Simulation summary

According to PET-OMat-S (machine-learned potential), CuPt-ordered Ga0.5Al0.5As (space group R3m) (+3% [1-100] uniaxial strain, lateral dimensions fixed) has an energy relative to the unstrained cell of 7.893 meV/atom and a uniaxial stress, positive in tension of 3.486 GPa. At the rigid-ion Morse (force field) level, ZrGeO4 (space group R-3m) (+2.4% shear, axes [1-100] and [0001]) shows an energy relative to the unstrained cell of 0.619 meV/atom and a shear stress of 0.312 GPa. According to r2SCAN meta-GGA, In6AlPAs6 (space group Cm) (ε_biax = -1% in the (010) plane) has an energy relative to the unstrained cell of 2.094 meV/atom and a mean in-plane stress, positive in tension of -1.232 GPa. At the PBE+D3(BJ) level, TaWMo2Se8 (space group Cm) (+0.75% uniaxial strain parallel to [010]) shows an energy relative to the unstrained cell of 0.556 meV/atom and a uniaxial stress, positive in tension of 1.243 GPa. At the rigid-ion Morse (force field) level, Mg4GeSiO8 (space group P3m1) (-0.8% uniaxial strain along [0001]) shows an energy relative to the unstrained cell of 0.614 meV/atom and a uniaxial stress, positive in tension of -2.200 GPa. At the DFT (PBEsol) level, Ge2SiN4 (space group Pm) (+1.2% shear, axes [001] and [010]) shows an energy relative to the unstrained cell of 0.376 meV/atom and a shear stress of 0.859 GPa. At the r2SCAN meta-GGA level, BaSnHf2O6 (space group Pmm2) (ε_biax = -0.8% in the (001) plane) shows an energy relative to the unstrained cell of 1.813 meV/atom and a mean in-plane stress, positive in tension of -2.353 GPa. According to MACE-MPA-0 (machine-learned potential), BaSrIrO4 (space group I4mm) (ε_biax = +1.2% in the (001) plane) has an energy relative to the unstrained cell of 2.513 meV/atom and a mean in-plane stress, positive in tension of 2.187 GPa. According to PET-OMAD-S (machine-learned potential), Ag3Cd3Sn2 (space group Pmm2) (+0.75% shear, axes [001] and [100]) (remark: doubtful: it relaxed to a cell whose proportions differ from the given one's by over 8%) has an energy relative to the unstrained cell of 0.042 meV/atom and a shear stress of 0.085 GPa. According to PET-OMat-S+D3(BJ) (machine-learned potential), Cd2PI (space group R3m) (+1.5% biaxial strain in the (0001) plane) has an energy relative to the unstrained cell of 3.981 meV/atom and a mean in-plane stress, positive in tension of 1.304 GPa. According to PBE+D3(BJ), ZnSe (space group P4/nmm) (+3% biaxial strain in the (001) plane) has an energy relative to the unstrained cell of 7.794 meV/atom and a mean in-plane stress, positive in tension of 1.841 GPa. According to PET-OMat-S+D3(BJ) (machine-learned potential), K4OI2 (space group I4/mmm) (ε_biax = +1% in the (100) plane) has an energy relative to the unstrained cell of 0.834 meV/atom and a mean in-plane stress, positive in tension of 0.374 GPa. According to DFT (PBEsol), ordered In0.5Al0.5N (space group P3m1) (+3% [0001] uniaxial strain, lateral dimensions fixed) has an energy relative to the unstrained cell of 10.55 meV/atom and a uniaxial stress, positive in tension of 8.854 GPa. According to PET-MAD-S 1.6 (machine-learned potential), Al5InN4As2 (space group Cm) (+2.4% uniaxial strain along [001], other dimensions held) has an energy relative to the unstrained cell of 5.541 meV/atom and a uniaxial stress, positive in tension of 4.971 GPa. According to rev-vdW-DF2, Mg3CdO4 (space group Pm-3m) (+1% biaxial strain in the (110) plane) has an energy relative to the unstrained cell of 1.876 meV/atom and a mean in-plane stress, positive in tension of 2.987 GPa. According to PET-OMAD-S (machine-learned potential), a 2D form of Re2VS4Se2 (biaxial in-plane strain ε = +2%) has an energy relative to the unstrained cell of 8.227 meV/atom and a mean in-plane stress, positive in tension of 2.186 N/m. At the PET-OMat-S (machine-learned potential) level, ordered In0.2Ga0.8As0.4Sb0.6 (space group R3m) (ε_biax = +3% in the (0001) plane) shows an energy relative to the unstrained cell of 16.23 meV/atom and a mean in-plane stress, positive in tension of 2.849 GPa. At the DFT (PBE) level, CaGa4O7 (space group C2/c) (ε_biax = -1% in the (001) plane) shows an energy relative to the unstrained cell of 1.554 meV/atom and a mean in-plane stress, positive in tension of -1.812 GPa. At the DFT (PBE) level, Y2Sc3N5 (space group R-3m) (-4.5% biaxial strain in the (0001) plane) shows an energy relative to the unstrained cell of 72.92 meV/atom and a mean in-plane stress, positive in tension of -21.51 GPa. According to PET-OMat-S (machine-learned potential), LaPt2GeSi (space group Pmm2) (ε_biax = +1.5% in the (100) plane) has an energy relative to the unstrained cell of 4.825 meV/atom and a mean in-plane stress, positive in tension of 2.663 GPa. At the PET-OMat-S (machine-learned potential) level, ordered Al1.5Ga0.5NAs (space group Fmm2) (+4.5% shear, axes [001] and [010]) shows an energy relative to the unstrained cell of 6.688 meV/atom and a shear stress of 2.918 GPa. At the rigid-ion Morse (force field) level, Ba3ZrTi2O9 (space group P4mm) (ε_biax = +0.75% in the (001) plane) (remark: doubtful) shows an energy relative to the unstrained cell of 1.375 meV/atom and a mean in-plane stress, positive in tension of 2.133 GPa. At the RPBE level, TaNbC (space group P3m1) (+4.5% biaxial strain in the (10-10) plane) shows an energy relative to the unstrained cell of 70.17 meV/atom and a mean in-plane stress, positive in tension of 16.55 GPa. At the DFT (PBE) level, HfSiO4 (space group F-43m) (ε_biax = -0.75% in the (001) plane) shows an energy relative to the unstrained cell of 0.644 meV/atom and a mean in-plane stress, positive in tension of -0.566 GPa. At the PET-OMat-S (machine-learned potential) level, A15 Cr3Si (ε_biax = +2% in the (110) plane) shows an energy relative to the unstrained cell of 12.55 meV/atom and a mean in-plane stress, positive in tension of 8.487 GPa. At the SevenNet-l3i5 (machine-learned potential) level, ordered Cd0.5Hg0.5O (space group P4/mmm) (+1.5% uniaxial strain parallel to [100]) shows an energy relative to the unstrained cell of 0.843 meV/atom and a uniaxial stress, positive in tension of 1.246 GPa. At the SevenNet-l3i5 (machine-learned potential) level, MnNiP (space group P-62m) (ε_biax = -1.5% in the (0001) plane) shows an energy relative to the unstrained cell of 4.686 meV/atom and a mean in-plane stress, positive in tension of -4.515 GPa. At the MACE-MPA-0 (machine-learned potential) level, Ga5AlN4P2 (space group Cm) (+2% biaxial strain in the (001) plane, other dimensions held) shows an energy relative to the unstrained cell of 7.381 meV/atom and a mean in-plane stress, positive in tension of 4.009 GPa. According to DFT (PBE), O3-NaRhO2 (space group R-3m) (ε_biax = +0.75% in the (0001) plane) has an energy relative to the unstrained cell of 1.157 meV/atom and a mean in-plane stress, positive in tension of 2.180 GPa. According to MACE-MPA-0 (machine-learned potential), Ti3CN2 (space group Immm) (ε_biax = -1.2% in the (010) plane) has an energy relative to the unstrained cell of 6.009 meV/atom and a mean in-plane stress, positive in tension of -8.557 GPa. According to RPBE+SOC, LaYO3 (space group P-3m1) (+2.4% biaxial strain in the (0001) plane) has an energy relative to the unstrained cell of 11.36 meV/atom and a mean in-plane stress, positive in tension of 4.690 GPa. According to EAM (force field), PdPb4 (space group Ccce) (+0.5% uniaxial strain parallel to [010]) has an energy relative to the unstrained cell of 0.018 meV/atom and a uniaxial stress, positive in tension of 0.043 GPa.